| formula | system | functional | remark | XPS chemical shift ΔE$_{b}$ of the Zn 2p level relative to its mean in the defect-free film [eV] |
|---|---|---|---|---|
| amorphous form of InGaZnO$_{4}$ | Zn atom (with a share of the trapped electrons; neighbours O at 2.07, 2.09 and 2.11 Å; nearest metal Zn at 2.79 Å; 1.62 Å from the defect) at an O vacancy (charge 0; the missing O was bonded to 1 In and 3 Zn; nearest metals Zn at 1.6 Å, In at 1.7 Å, Zn at 1.8 Å, Zn at 2.8 Å and Zn at 3.3 Å) | r²SCAN ΔSCF | not checked against measurements; a learned potential made the glass; includes a lasting rearrangement of the glass | 0.30 |